Computed values

Task: estimate the r2SCAN+D3(BJ) result for SnPt3S2Se6 (P3m1).
Answer: lattice parameter a 3.708 Å and cell length c 21.78 Å